Task: estimate the DFT-r2SCAN result for monoclinic Nd11As12Se11 (Pm).
Answer: density 6.73 g/cm³, energy above competing phases 30 meV/atom and states at Fermi level 0.06 per eV per atom